Calculated properties

Mo3N5 in Cmcm, (001) face by r²SCAN (remark: on (001), O next to Mo, H to Mo and N) => transition-state (TS) energy for H2O splitting at the r2SCAN level -0.14 eV